Computed values

formula & space group & system & functional & energy of substitution [eV] \\
\hline
strontium scandium antimonide (SrScSb) & No. 129 & Hf incorporated on the Sc sublattice (Hf_Sc), on 1 of 8 sublattice sites & GGA-PBEsol & 0.67 \\